First-principles data

Compound; Method; Shortest bond from adsorbate Al to surface Ni [Å]; Shortest bond from adsorbate Al to surface Al [Å]; Shortest bond from adsorbate F to surface Al [Å]; Al-C bond length within the adsorbate [Å]; C-H bond length within the adsorbate [Å]; Al-F bond length within the adsorbate [Å]
Al(CH₃)F₂/NiAl(110) with mixed Al/Ni termination; rev-vdW-DF2; 2.37; 2.89; 1.90; 1.94; 1.10; 1.83